{"compound": "MgO₆Ra₂Te", "space_group": "Fm-3m", "method": "r2SCAN meta-GGA", "highest NQR line (O) [MHz]": 2.31}
{"compound": "TiTaWRu", "space_group": "P4mm", "method": "r2SCAN meta-GGA", "highest NQR line (Ru) [MHz]": 16.9}
{"compound": "Ac₂AlO₆Rh", "space_group": "Fm-3m", "method": "r2SCAN meta-GGA", "highest NQR line (O) [MHz]": 1.56}
{"compound": "NbS₄Tl₃", "space_group": "I-43m", "method": "r2SCAN+rVV10", "highest NQR line (S) [MHz]": 1.95}
{"compound": "Sr2NiBiN", "space_group": "P4/mmm", "method": "r2SCAN meta-GGA", "highest NQR line (N) [MHz]": 1.45}
{"compound": "Cd₃MgS₄", "space_group": "P-43m", "method": "r2SCAN+rVV10", "highest NQR line (S) [MHz]": 2.33}
{"compound": "AcNpO₆Rb₂", "space_group": "Fm-3m", "method": "r2SCAN meta-GGA", "highest NQR line (O) [MHz]": 0.548}
{"compound": "Fe4SnSb12", "space_group": "Im-3", "method": "r2SCAN meta-GGA", "highest NQR line (Sb) [MHz]": 72.4}
{"compound": "As₁₂Fe₄Sn", "space_group": "Im-3", "method": "r2SCAN meta-GGA", "highest NQR line (As) [MHz]": 63.0}
{"compound": "Cs₂H₆InK", "space_group": "Fm-3m", "method": "r2SCAN meta-GGA", "highest NQR line (H) [MHz]": 0.023}
{"compound": "Cl₆LaLiRb₂", "space_group": "Fm-3m", "method": "r2SCAN+rVV10", "highest NQR line (Cl) [MHz]": 1.62}
{"compound": "Ge₄Hf₄ScTa", "space_group": "P4/m", "method": "r2SCAN meta-GGA", "highest NQR line (Ge) [MHz]": 5.46}
{"compound": "Br₆Cs₂LiMn", "space_group": "P-3m1", "method": "r2SCAN+U+rVV10", "highest NQR line (Br) [MHz]": 98.2}
{"compound": "CoFeSi₂Y₂", "space_group": "P-4m2", "method": "r2SCAN meta-GGA", "highest NQR line (Co) [MHz]": 5.60, "field gradient Vzz (Si) [×10²¹ V/m²]": -0.86, "field gradient's asymmetry (Si)": 0.82}
{"compound": "SrCaFeNbO6", "space_group": "F-43m", "method": "r2SCAN+U", "highest NQR line (Nb) [MHz]": 0.147, "field gradient Vzz (O) [×10²¹ V/m²]": 1.20, "field gradient's asymmetry (O)": 0.98, "quadrupole coupling size (O) [MHz]": 0.743, "highest NQR line (O) [MHz]": 0.197}
{"compound": "NaYMgCl6", "space_group": "P-31c", "method": "r2SCAN+rVV10", "highest NQR line (Mg) [MHz]": 0.025, "field gradient Vzz (Cl) [×10²¹ V/m²]": -5.38, "field gradient's asymmetry (Cl)": 0.19, "quadrupole coupling size (Cl) [MHz]": 10.6, "highest NQR line (Cl) [MHz]": 5.35}
{"compound": "Ba₂MgO₆Ta", "space_group": "Fm-3m", "method": "r2SCAN meta-GGA", "highest NQR line (O) [MHz]": 0.310}
{"compound": "Cl₆Cs₂CuLa", "space_group": "Fm-3m", "method": "r2SCAN+rVV10", "highest NQR line (Cl) [MHz]": 4.53}
{"compound": "Ra2GdPaO6", "space_group": "Fm-3m", "method": "r2SCAN meta-GGA", "highest NQR line (O) [MHz]": 0.433}
{"compound": "Cs₂NaCmCl₆", "space_group": "Fm-3m", "method": "r2SCAN+rVV10", "highest NQR line (Cl) [MHz]": 2.64}
{"compound": "CaCu₃Ni₄O₁₂", "space_group": "Im-3", "method": "r2SCAN+U", "highest NQR line (O) [MHz]": 2.86}
{"compound": "O₆Ra₂ThTi", "space_group": "Fm-3m", "method": "r2SCAN meta-GGA", "highest NQR line (O) [MHz]": 0.064}
{"compound": "Ba2MgPtO6", "space_group": "Fm-3m", "method": "r2SCAN meta-GGA", "highest NQR line (O) [MHz]": 2.05}
{"compound": "Cs2TlMoBr6", "space_group": "Fm-3m", "method": "r2SCAN+U+rVV10", "highest NQR line (Mo) [MHz]": 0.005, "field gradient Vzz (Br) [×10²¹ V/m²]": 24.7, "field gradient's asymmetry (Br)": 0.00, "quadrupole coupling size (Br) [MHz]": 185, "highest NQR line (Br) [MHz]": 92.3}
{"compound": "O₆ScSnSr₂", "space_group": "Fm-3m", "method": "r2SCAN meta-GGA", "highest NQR line (O) [MHz]": 0.232}
{"compound": "filled skutterudite CaFe₄Sb₁₂", "method": "r2SCAN meta-GGA", "highest NQR line (Sb) [MHz]": 68.7}
{"compound": "SrYIn", "space_group": "I4/mmm", "method": "r2SCAN meta-GGA", "highest NQR line (In) [MHz]": 52.0}
{"compound": "Bi₄CaCu₃O₁₂", "space_group": "Im-3", "method": "r2SCAN+U", "highest NQR line (O) [MHz]": 1.66}
{"compound": "spinel MnO₄Rh₂", "method": "r2SCAN+U", "highest NQR line (O) [MHz]": 0.264}
{"compound": "Cs₂I₆IrK", "space_group": "Fm-3m", "method": "r2SCAN+rVV10", "highest NQR line (I) [MHz]": 293}
{"compound": "K₂O₆PbU", "space_group": "Fm-3m", "method": "r2SCAN meta-GGA", "highest NQR line (O) [MHz]": 1.53}
{"compound": "BaN₄Pa₂", "space_group": "Fd-3m", "method": "r2SCAN meta-GGA", "highest NQR line (N) [MHz]": 0.055}